Computed values

Task: estimate the VASP (PBEsol) result for 1700 °C-grown diamond (C) B-doped to 10^19.3 cm⁻³ (remark: an upper limit).
Answer: log10 of the compensating charge concentration in cm⁻³ 12

Task: estimate the VASP (PBEsol) result for WS2 grown in a hydrogen ambient (10^−3.5 bar, 1100 °C, anion share 0.3) with Ta at a doping level of 10^20.6 cm⁻³ and given a post-growth anneal at 425 °C (remark: hydrogen from H2 or its compound with the anion, whichever gives it the lower chemical potential; an upper limit).
Answer: log10 of the compensating charge concentration in cm⁻³ 12

Q: What does VASP (PBEsol) give for Ge:Ga ([Ga] = 10^19.9 cm⁻³) grown at 600 °C (remark: an upper limit)?
A: The log10 of the compensating charge concentration in cm⁻³ is 12.